Calculated properties

Task: estimate the a collision-limit estimate on ωB97M-V//PBE0-D3(BJ) result for the gas-phase reaction SiMe3(iBu) → SiMe3 + iBu (remark: not checked against measurements).
Answer: log10 of an upper bound on the high-pressure rate constant in s⁻¹ at 200 °C -21.8, log10 of an upper bound on the high-pressure rate constant in s⁻¹ at 300 °C -14.5 and log10 of an upper bound on the high-pressure rate constant in s⁻¹ at 400 °C -9.3

Q: What does a collision-limit estimate on ωB97M-V//PBE0-D3(BJ) give for the gas-phase reaction Ta(iPr)Cl4 → TaCl4 + iPr (remark: not checked against measurements)?
A: The log10 of an upper bound on the high-pressure rate constant in s⁻¹ at 200 °C is -1.4, the log10 of an upper bound on the high-pressure rate constant in s⁻¹ at 300 °C is 2.2 and the log10 of an upper bound on the high-pressure rate constant in s⁻¹ at 400 °C is 4.8.

Task: estimate the a collision-limit estimate on ωB97M(2)//PBE0-D3(BJ) result for the gas-phase reaction La(acnac)3 → La(acnac)2 + acnac (acnac: 4-methylamino-3-penten-2-onato) (remark: not checked against measurements; the functionals disagree widely).
Answer: log10 of an upper bound on the high-pressure rate constant in s⁻¹ at 200 °C -33.3, log10 of an upper bound on the high-pressure rate constant in s⁻¹ at 300 °C -23.9 and log10 of an upper bound on the high-pressure rate constant in s⁻¹ at 400 °C -17.2

Q: What does a collision-limit estimate on ωB97M-V//PBE0-D3(BJ) give for the gas-phase reaction Ta(OH)2 → Ta(OH) + OH (remark: not checked against measurements; spin-contaminated; a ground state's spin is unsure; spin-orbit coupling is treated only roughly)?
A: The log10 of an upper bound on the high-pressure rate constant in s⁻¹ at 200 °C is -44.1, the log10 of an upper bound on the high-pressure rate constant in s⁻¹ at 300 °C is -33.4 and the log10 of an upper bound on the high-pressure rate constant in s⁻¹ at 400 °C is -25.9.

Task: estimate the a collision-limit estimate on ωB97M(2)//PBE0-D3(BJ) result for the gas-phase reaction SiPh(OMe)3 → SiPh(OMe)2 + OMe (remark: not checked against measurements).
Answer: log10 of an upper bound on the high-pressure rate constant in s⁻¹ at 200 °C -37.5, log10 of an upper bound on the high-pressure rate constant in s⁻¹ at 300 °C -27.6 and log10 of an upper bound on the high-pressure rate constant in s⁻¹ at 400 °C -20.6

Task: estimate the a collision-limit estimate on ωB97M-V//PBE0-D3(BJ) result for the gas-phase reaction ZnCl → Zn + Cl (remark: not checked against measurements).
Answer: log10 of an upper bound on the high-pressure rate constant in s⁻¹ at 200 °C -9.0, log10 of an upper bound on the high-pressure rate constant in s⁻¹ at 300 °C -5.0 and log10 of an upper bound on the high-pressure rate constant in s⁻¹ at 400 °C -2.2

Task: estimate the a collision-limit estimate on CCSD(T)//PBE0-D3(BJ) result for the gas-phase reaction Zr(SiH3)(OMe)3 → Zr(OMe)3 + SiH3 (remark: not checked against measurements).
Answer: log10 of an upper bound on the high-pressure rate constant in s⁻¹ at 200 °C -10.0, log10 of an upper bound on the high-pressure rate constant in s⁻¹ at 300 °C -5.0 and log10 of an upper bound on the high-pressure rate constant in s⁻¹ at 400 °C -1.5

Task: estimate the a collision-limit estimate on CCSD(T)//PBE0-D3(BJ) result for the gas-phase reaction MoCl5(OH) → MoCl5 + OH (remark: not checked against measurements).
Answer: log10 of an upper bound on the high-pressure rate constant in s⁻¹ at 200 °C -3.1, log10 of an upper bound on the high-pressure rate constant in s⁻¹ at 300 °C 0.5 and log10 of an upper bound on the high-pressure rate constant in s⁻¹ at 400 °C 3.0

Task: estimate the a collision-limit estimate on r2SCAN-D4//PBE0-D3(BJ) result for the gas-phase reaction SiH3Et → SiH2Et + H (remark: not checked against measurements).
Answer: log10 of an upper bound on the high-pressure rate constant in s⁻¹ at 200 °C -23.9, log10 of an upper bound on the high-pressure rate constant in s⁻¹ at 300 °C -16.7 and log10 of an upper bound on the high-pressure rate constant in s⁻¹ at 400 °C -11.7

Task: estimate the a collision-limit estimate on ωB97M-V//PBE0-D3(BJ) result for the gas-phase reaction NiCl2(thf) → NiCl2 + THF (thf: tetrahydrofuran) (remark: not checked against measurements).
Answer: log10 of an upper bound on the high-pressure rate constant in s⁻¹ at 200 °C 5.9, log10 of an upper bound on the high-pressure rate constant in s⁻¹ at 300 °C 7.9 and log10 of an upper bound on the high-pressure rate constant in s⁻¹ at 400 °C 9.2

Task: estimate the a collision-limit estimate on PBE0-D3(BJ) result for the gas-phase reaction Ti(NEtMe)(OMe)3 → Ti(NEtMe)(OMe)2 + OMe (remark: not checked against measurements).
Answer: log10 of an upper bound on the high-pressure rate constant in s⁻¹ at 200 °C -23.2, log10 of an upper bound on the high-pressure rate constant in s⁻¹ at 300 °C -15.8 and log10 of an upper bound on the high-pressure rate constant in s⁻¹ at 400 °C -10.6

Task: estimate the a collision-limit estimate on PBE0-D3(BJ) result for the gas-phase reaction GeCl3(OiPr) → GeCl3 + OiPr (remark: not checked against measurements).
Answer: log10 of an upper bound on the high-pressure rate constant in s⁻¹ at 200 °C -18.0, log10 of an upper bound on the high-pressure rate constant in s⁻¹ at 300 °C -11.4 and log10 of an upper bound on the high-pressure rate constant in s⁻¹ at 400 °C -6.7

Task: estimate the a collision-limit estimate on ωB97M-V//PBE0-D3(BJ) result for the gas-phase reaction SiMe3(nPr) → SiMe3 + nPr (remark: not checked against measurements).
Answer: log10 of an upper bound on the high-pressure rate constant in s⁻¹ at 200 °C -21.8, log10 of an upper bound on the high-pressure rate constant in s⁻¹ at 300 °C -14.5 and log10 of an upper bound on the high-pressure rate constant in s⁻¹ at 400 °C -9.4

Q: What does a collision-limit estimate on r2SCAN-D4//PBE0-D3(BJ) give for the gas-phase reaction Ni(CO)2 → Ni(CO) + CO (remark: not checked against measurements)?
A: The log10 of an upper bound on the high-pressure rate constant in s⁻¹ at 200 °C is -7.7, the log10 of an upper bound on the high-pressure rate constant in s⁻¹ at 300 °C is -3.4 and the log10 of an upper bound on the high-pressure rate constant in s⁻¹ at 400 °C is -0.5.

Q: What does a collision-limit estimate on CCSD(T)//PBE0-D3(BJ) give for the gas-phase reaction RuCp(SiH3)(CO)2 → RuCp(SiH3)(CO) + CO (remark: not checked against measurements)?
A: The log10 of an upper bound on the high-pressure rate constant in s⁻¹ at 200 °C is -1.5, the log10 of an upper bound on the high-pressure rate constant in s⁻¹ at 300 °C is 2.0 and the log10 of an upper bound on the high-pressure rate constant in s⁻¹ at 400 °C is 4.4.

Q: What does a collision-limit estimate on ωB97M(2)//PBE0-D3(BJ) give for the gas-phase reaction ZnH(OtBu) → ZnH + OtBu (remark: not checked against measurements)?
A: The log10 of an upper bound on the high-pressure rate constant in s⁻¹ at 200 °C is -24.4, the log10 of an upper bound on the high-pressure rate constant in s⁻¹ at 300 °C is -17.0 and the log10 of an upper bound on the high-pressure rate constant in s⁻¹ at 400 °C is -11.8.

Q: What does a collision-limit estimate on ωB97M(2)//PBE0-D3(BJ) give for the gas-phase reaction ZrMe(OMe)3 → ZrMe(OMe)2 + OMe (remark: not checked against measurements)?
A: The log10 of an upper bound on the high-pressure rate constant in s⁻¹ at 200 °C is -35.0, the log10 of an upper bound on the high-pressure rate constant in s⁻¹ at 300 °C is -25.4 and the log10 of an upper bound on the high-pressure rate constant in s⁻¹ at 400 °C is -18.7.

Task: estimate the a collision-limit estimate on PBE0-D3(BJ) result for the gas-phase reaction Ge(EtCp)2 → Ge(EtCp) + EtCp (remark: not checked against measurements).
Answer: log10 of an upper bound on the high-pressure rate constant in s⁻¹ at 200 °C -8.0, log10 of an upper bound on the high-pressure rate constant in s⁻¹ at 300 °C -2.9 and log10 of an upper bound on the high-pressure rate constant in s⁻¹ at 400 °C 0.6

Task: estimate the a collision-limit estimate on ωB97M(2)//PBE0-D3(BJ) result for the gas-phase reaction GeMe3I → GeMe2I + Me (remark: not checked against measurements).
Answer: log10 of an upper bound on the high-pressure rate constant in s⁻¹ at 200 °C -18.1, log10 of an upper bound on the high-pressure rate constant in s⁻¹ at 300 °C -11.6 and log10 of an upper bound on the high-pressure rate constant in s⁻¹ at 400 °C -7.1

Q: What does a collision-limit estimate on ωB97M-V//PBE0-D3(BJ) give for the gas-phase reaction InCl3(NHMe2) → InCl3 + HNMe2 (remark: not checked against measurements)?
A: The log10 of an upper bound on the high-pressure rate constant in s⁻¹ at 200 °C is 2.2, the log10 of an upper bound on the high-pressure rate constant in s⁻¹ at 300 °C is 5.1 and the log10 of an upper bound on the high-pressure rate constant in s⁻¹ at 400 °C is 7.0.

Q: What does a collision-limit estimate on PBE0-D3(BJ) give for the gas-phase reaction GaHCl2 → GaHCl + Cl (remark: not checked against measurements)?
A: The log10 of an upper bound on the high-pressure rate constant in s⁻¹ at 200 °C is -29.0, the log10 of an upper bound on the high-pressure rate constant in s⁻¹ at 300 °C is -21.0 and the log10 of an upper bound on the high-pressure rate constant in s⁻¹ at 400 °C is -15.4.

Task: estimate the a collision-limit estimate on ωB97M-V//PBE0-D3(BJ) result for the gas-phase reaction SnH2(NH2Me) → SnH2 + MeNH2 (remark: not checked against measurements).
Answer: log10 of an upper bound on the high-pressure rate constant in s⁻¹ at 200 °C 6.6, log10 of an upper bound on the high-pressure rate constant in s⁻¹ at 300 °C 8.4 and log10 of an upper bound on the high-pressure rate constant in s⁻¹ at 400 °C 9.6

Q: What does a collision-limit estimate on ωB97M-V//PBE0-D3(BJ) give for the gas-phase reaction Mo(NEtMe)4 → Mo(NEtMe)3 + NEtMe (remark: not checked against measurements)?
A: The log10 of an upper bound on the high-pressure rate constant in s⁻¹ at 200 °C is -8.3, the log10 of an upper bound on the high-pressure rate constant in s⁻¹ at 300 °C is -3.0 and the log10 of an upper bound on the high-pressure rate constant in s⁻¹ at 400 °C is 0.7.

Q: What does a collision-limit estimate on ωB97M-V//PBE0-D3(BJ) give for the gas-phase reaction Co(MeCp)(C4H6) → Co(MeCp) + butadiene (C4H6: butadiene) (remark: not checked against measurements; unsure, as CCSD(T) disagrees)?
A: The log10 of an upper bound on the high-pressure rate constant in s⁻¹ at 200 °C is -4.2, the log10 of an upper bound on the high-pressure rate constant in s⁻¹ at 300 °C is 0.2 and the log10 of an upper bound on the high-pressure rate constant in s⁻¹ at 400 °C is 3.2.

Q: What does a collision-limit estimate on r2SCAN-D4//PBE0-D3(BJ) give for the gas-phase reaction BMe2(nPr) → BMe2 + nPr (remark: not checked against measurements)?
A: The log10 of an upper bound on the high-pressure rate constant in s⁻¹ at 200 °C is -22.4, the log10 of an upper bound on the high-pressure rate constant in s⁻¹ at 300 °C is -15.0 and the log10 of an upper bound on the high-pressure rate constant in s⁻¹ at 400 °C is -9.8.

Q: What does a collision-limit estimate on CCSD(T)//PBE0-D3(BJ) give for the gas-phase reaction ZnCl(SMe) → ZnCl + SMe (remark: not checked against measurements)?
A: The log10 of an upper bound on the high-pressure rate constant in s⁻¹ at 200 °C is -18.5, the log10 of an upper bound on the high-pressure rate constant in s⁻¹ at 300 °C is -12.2 and the log10 of an upper bound on the high-pressure rate constant in s⁻¹ at 400 °C is -7.8.

Q: What does a collision-limit estimate on ωB97M-V//PBE0-D3(BJ) give for the gas-phase reaction RhCp(C4H6) → RhCp + butadiene (C4H6: butadiene) (remark: not checked against measurements; unsure, as CCSD(T) disagrees)?
A: The log10 of an upper bound on the high-pressure rate constant in s⁻¹ at 200 °C is -13.3, the log10 of an upper bound on the high-pressure rate constant in s⁻¹ at 300 °C is -7.4 and the log10 of an upper bound on the high-pressure rate constant in s⁻¹ at 400 °C is -3.3.

Q: What does a collision-limit estimate on CCSD(T)//PBE0-D3(BJ) give for the gas-phase reaction GeHI3 → GeHI2 + I (remark: not checked against measurements)?
A: The log10 of an upper bound on the high-pressure rate constant in s⁻¹ at 200 °C is -9.8, the log10 of an upper bound on the high-pressure rate constant in s⁻¹ at 300 °C is -5.1 and the log10 of an upper bound on the high-pressure rate constant in s⁻¹ at 400 °C is -1.7.

Q: What does a collision-limit estimate on ωB97M(2)//PBE0-D3(BJ) give for the gas-phase reaction GeCl3(NH2) → GeCl2(NH2) + Cl (remark: not checked against measurements)?
A: The log10 of an upper bound on the high-pressure rate constant in s⁻¹ at 200 °C is -25.0, the log10 of an upper bound on the high-pressure rate constant in s⁻¹ at 300 °C is -17.7 and the log10 of an upper bound on the high-pressure rate constant in s⁻¹ at 400 °C is -12.5.

Q: What does a collision-limit estimate on PBE0-D3(BJ) give for the gas-phase reaction GaMe2(OH) → GaMe2 + OH (remark: not checked against measurements)?
A: The log10 of an upper bound on the high-pressure rate constant in s⁻¹ at 200 °C is -31.0, the log10 of an upper bound on the high-pressure rate constant in s⁻¹ at 300 °C is -22.5 and the log10 of an upper bound on the high-pressure rate constant in s⁻¹ at 400 °C is -16.6.

Q: What does a collision-limit estimate on CCSD(T)//PBE0-D3(BJ) give for the gas-phase reaction SnMe3(NEt2) → SnMe3 + NEt2 (remark: not checked against measurements)?
A: The log10 of an upper bound on the high-pressure rate constant in s⁻¹ at 200 °C is -10.6, the log10 of an upper bound on the high-pressure rate constant in s⁻¹ at 300 °C is -5.3 and the log10 of an upper bound on the high-pressure rate constant in s⁻¹ at 400 °C is -1.7.

Task: estimate the a collision-limit estimate on r2SCAN-D4//PBE0-D3(BJ) result for the gas-phase reaction SnF4(NCMe) → SnF4 + MeCN (NCMe: acetonitrile) (remark: not checked against measurements).
Answer: log10 of an upper bound on the high-pressure rate constant in s⁻¹ at 200 °C 8.5, log10 of an upper bound on the high-pressure rate constant in s⁻¹ at 300 °C 10.0 and log10 of an upper bound on the high-pressure rate constant in s⁻¹ at 400 °C 11.0